First-principles data

V_O+SH near the interface of amorphous SiO2 on amorphous InGaZnO4, 1.3 Å into the amorphous InGaZnO4 from interface 1 by HISS (remark: one site in one model; the glass itself may hold the carrier; the passivant doesn't stay bonded at the defect; includes a wider rearrangement of the stack; an unsure charge correction; the same calculation in HSE06 missed its lab check) => (+6/+5) charge transition level above the a-InGaZnO4 VBM 0.82 eV
nitrogen substituting for oxygen near the interface of amorphous Al2O3 on amorphous InGaZnO4, 5.2 Å into the amorphous Al2O3 from interface 2, at a site bonded to 3 Al by DFT-HSE06 (remark: one site in one model; this method missed its lab check) => (0/-1) charge transition level above the a-InGaZnO4 VBM 2.60 eV, separation between the amorphous InGaZnO4 conduction-band edge and the 0/-1 trap level, EC − Et 0.03 eV, (0/-1) charge transition level above the a-Al2O3 VBM 2.28 eV, separation between the amorphous Al2O3 conduction-band edge and the 0/-1 trap level, EC − Et 3.16 eV
C replacing O, plus added H, near the interface of an amorphous HfO2 layer on amorphous InGaZnO4, 3.7 Å into the amorphous InGaZnO4 from interface 2 by DFT-HSE06 (remark: one site in one model; the glass itself may hold the carrier; the passivant doesn't stay bonded at the defect; includes a wider rearrangement of the stack; its depth differs with its charge; this method missed its lab check) => (+7/+5) charge transition level above the a-InGaZnO4 VBM 2.51 eV